DFT results

| formula | symmetry | theory | remark | formation energy referenced to the R-3 phases of Al6WO12 and In6WO12 [meV/atom] |
|---|---|---|---|---|
| AlIn5WO12 | P1 | TPSS | doubtful: it includes the strain energy of another functional's geometry | 16.29 |